Calculated properties

formula, symmetry, case, theory, remark, isotropic hyperfine parameter a for zirconium-91 [MHz]
monoclinic ZrO₂, #14, "complex of H in an interstitial position and F in an interstitial position, charge -1, spin 1/2, about C1 symmetry, nucleus: Zr with 7 O at 2.05 to 2.28 Å, 5.74 Å from the atom with the most spin", HSE, "hardly checked against measurements for such a metal; this charge is never the stable one; much of the isotropic part may be the PAW potential's error; the isotropic part is numerically unsure by about 3 MHz; the orbital term is left out, and may be large; the isotropic part lacks core polarization", -5.87